## CaScNi2Al4 [Amm2, #38]
r²SCAN results
average DOS within approximately ±0.4 eV of the Fermi level: 0.457 states/eV per atom

## MnNiCu2(100) surface [I4/mmm, #139], 7.0 Å thick
GGA-PBEsol results
total magnetic moment per atom: 1.09 Bohr magnetons per atom

## NbWS2Te2, S(Te)[0] center (next to 2 Nb and 1 W) in a sheet, supercell size: 36 atoms
r²SCAN+SOC results
remark: doubtful
electron work function: 5.09 eV

## NaHgSe [C2/m, #12]
r²SCAN results
heat of formation: -0.71 eV per atom

## strontium oxide (SrO), (10-11) slab, ≈15-Å-thick layer
HSE12 results
ionization potential: 5.54 eV

## dinickel germanide (Ni2Ge) [P63/mmc, #194], Sb(Ge) center, substituted fraction x = 1/12
GGA-PBEsol results
average DOS within approximately ±0.4 eV of the Fermi level: 0.579 states/eV per atom

## VCo7 [Fm-3m, #225]
LDA (VWN) results
remark: doubtful
average DOS within approximately ±0.4 eV of the Fermi level: 1.332 states/eV per atom
spin polarisation in the vicinity of the Fermi level: -35.09 %
largest atomic spin magnetic moment: 1.608 μ_B

## PdNi [P3m1, #156]
GGA-PBEsol results
remark: without LO-TO splitting
highest Γ-point phonon frequency: 284 cm⁻¹

## NbCr [Pm-3m, #221], V(Cr)[0] center, supercell size: 32 atoms
GGA-PBEsol results
average DOS within approximately ±0.4 eV of the Fermi level: 1.040 states/eV per atom

## W5Mo2C7 [P-6m2, #187], Zr(W) center (site 1 of 3), with 20% zirconium
LDA results
average DOS within approximately ±0.4 eV of the Fermi level: 0.306 states/eV per atom

## CdZn2SSe2 [I-4m2], (100) surface, 4.0 Å film
LDA results
ionization potential: 5.72 eV

## VW4Si3(101) surface [I4/mcm, #140], 10.7 Å thick
HSE results
average DOS within approximately ±0.2 eV of the Fermi level: 0.498 states/eV per atom

## Cs4Li4Se3S [Cm, #8]
HSE results
heat of formation: -1.14 eV per atom

## ZrNbTe4 [C2/m, #12], free-standing 2D crystal, 1 ML
rVV10 results
heat of formation: -0.45 eV per atom

## Y2CuAl3 [P63/mmc], (10-10) surface, 4.8 Å film
SevenNet-l3i5 (machine-learned potential) results
surface energy: 0.92 J m⁻²

## Fe2Pt9Zn [P4/mmm], neutral Fe-on-Pt antisite (site 1 of 4), 48-atom cell
r²SCAN results
mean outward relaxation of the nearest neighbours around the defect: -0.025 angstrom
largest displacement of a host atom: 0.072 angstrom

## PbSnS2(100) surface [Pmmn, #59], 8.2 Å thick
vdW-DF-cx results
ionization potential: 4.58 eV

## VRh5(010) surface [Cmmm, #65], 22.5 Å thick
rev-vdW-DF2 results
remark: doubtful: it includes the strain energy of another functional's geometry
surface energy: 2.51 J m⁻²

## MgCd2Se2Te(11-20) surface [P3m1, #156], 6.6 Å thick
r²SCAN results
ionization potential: 5.84 eV

## CaMgPd [Pnma, #62]
LDA results
remark: doubtful: it includes the strain energy of another functional's geometry
heat of formation: -0.61 eV per atom

## CuMnSeTe [Cm, #8], Se(Te)[0] center, 32-atom simulation cell, with respect to the elemental phases
PET-OMat-S (machine-learned potential) results
E_form: -0.31 eV

## 1T-tantalum carbosulfide, free-standing 2D crystal, 1 ML
rVV10 results
cleaving energy: 0.48 J m⁻²

## HgZn4S3Se2 [Imm2, #44]
r²SCAN results
theoretical width of the largest electronic gap close to E_F: 1.416 eV
theoretical HOMO-LUMO gap: 1.416 eV

## NaHg [Cmcm], (001) surface, 5.1 Å film
LDA results
remark: doubtful
electron work function: 2.95 eV